{"compound": "HfSiO4", "space_group": "I41/amd", "system": "pair made of antisite Si on the Hf sublattice and a substitutional La impurity at the Hf site, in its lowest form at each charge", "method": "hybrid DFT (HSE06)", "remark": "it may have changed its form; not checked against measurements", "strain-induced shift in formation energy under -2% in-plane biaxial strain on (001), q = -1, E_F = E_VBM [meV]": 84}